With r2SCAN+SOC, we obtain for a Br_S center in Nb4TaSe2S2 (space group C2/m) (on 1 of 6 sublattice sites) (remark: doubtful: it includes the strain energy of another functional's geometry) a substitutional energy of 2.19 eV.
Calculations on YAgIn (space group P-62m) with DFT (PBEsol) yield a volume of 22.4 A^3/atom.
Calculations on Pt2Cu4Al (space group Cm) with EAM (force field) yield a volume of 13.5 A^3/atom.
With SevenNet-0 (machine-learned potential), we obtain for Pd3Sc2Y (space group P4/mmm) (remark: without LO-TO splitting) a maximum zone-center phonon frequency (no LO-TO splitting) of 175 cm⁻¹.
Calculations on the (110) facet of FeRuZrSc (space group F-43m) (6.7 Å thick film) with DFT (PBEsol) yield a surface energy γ of 2.24 J/m2.
With HISS, we obtain for the (111) surface of RaF2 (space group Fm-3m) (11.0 Å film) a computed electronic band gap of 8.30 eV.
Calculations on a Mo_Zr center in AlAu2Zr3 (space group Fd-3m) (on 1 of 12 sublattice sites) with HSE06 hybrid DFT yield a substitutional energy of 1.29 eV.
Calculations on a Sn_Al center in Al2La3O7 (space group I4/mmm) (on 1 of 8 sublattice sites) with r2SCAN+rVV10 yield a substitutional energy of 6.95 eV.
With GAM, we obtain for Pt4Mo (space group I4/m) a D(E) averaged from about 0.2 eV below to about 0.2 eV above E_F of 0.917 states/eV per atom.
Calculations on a S_Cl center in LuLiRb2Cl6 (space group Fm-3m) (on 1 of 24 sublattice sites) with DD-r2SCANH yield a computed occupied-unoccupied gap of 3.934 eV, a total magnetic moment per cell of 1 μ_B and a largest on-site spin moment of 0.523 μ_B.
With vdW-DF-C09, we obtain for Sc substituting for Ca in SrCaSi4 (space group P-3m1) (1 in 4) a D(E) averaged from about 0.4 eV below to about 0.4 eV above E_F of 0.246 states/eV per atom.
With HSE06 hybrid DFT, we obtain for BiInAuAgSn (space group P3m1) (remark: doubtful: it includes the strain energy of another functional's geometry) an enthalpy of formation of 0.10 eV/atom.
Calculations on the (010) facet of Hg2Rb4O (space group C2/m) (6.3 Å thick film) with DFT (PBEsol) yield a vacuum work function of 2.14 eV.
With SevenNet-l3i5 (machine-learned potential), we obtain for the (010) facet of RbSbF3Br (space group P-1) (20.4 Å thick film) a surface energy γ of 0.11 J/m2.
Calculations on the (010) facet of VTa2O6 (space group C2/m) (3.7 Å thick film) with TM (remark: doubtful: it includes the strain energy of another functional's geometry) yield a surface energy γ of 1.05 J/m2.
With HSE06 hybrid DFT, we obtain for a Co_Hg center in wurtz-stannite HgCu2SiS4 (on 1 of 4 sublattice sites) a cell parameter a of 7.556 Å, a unit-cell parameter b of 6.504 Å, a unit-cell edge length c of 6.252 Å, an avg. dopant–NN distance (4 neighbors) of 2.372 Å and a volumetric strain based on volume per atom of -1.748 %.